First-principles data

Within r²SCAN shifted to the HSE06 gap, Ag3 F12 Li1 Rb2 (space group R-3) is found to have a photon energy at which the direct absorption coefficient reaches 1 μm⁻¹ of 3.80 eV, a calculated energy difference ΔE (absorption onset minus band gap) of 0.13 eV, a photon energy at which the direct absorption coefficient reaches 10 μm⁻¹ of 4.24 eV, an absorption coefficient at 589 nm from direct transitions of 0.00 per μm and a theoretical maximum power conversion efficiency of a 0.5 μm thick solar cell from direct absorption of 0.3 %.
Er2 Li3 Sc1 Se6 (space group C2/m) was studied in r²SCAN, where its mean atomic volume equals 22.0 A^3/atom.